Simulation summary

compound, symmetry, theory, cell volume per atom [Å³ per atom]
ClISn, Pnma, rev-vdW-DF2, 31
BeO2Zn, Pna21, r2SCAN meta-GGA, 9
Hf6Ti3Ta3WAl8, Cmm2, DFT (PBEsol), 17
Co2W, I4/mmm, r2SCAN meta-GGA, 12